Simulation summary

crystal; space group; observed; theory; ΔEf [eV/atom]
RuLaGe3; I4mm, No. 107; -; r²SCAN; -0.66
SnHgAg2Te4; I-42m, No. 121; -; r²SCAN; -0.18
BaSbO3; Fm-3m; -; r²SCANh; -2.19
PdRb2I4; I4/mmm, No. 139; -; r²SCAN; -1.11
Rb2MnBr5; P4/mmm; -; r²SCAN+rVV10; -1.50
Co9Pd; Amm2; -; r²SCAN; 0.05
Cr5Li13O18; Fddd, No. 70; -; r²SCAN+U+rVV10; -2.13
MoI3; R-3; MoI3 (phase not stated): formation enthalpy -113 kJ/mol; r²SCAN+U+rVV10; -0.49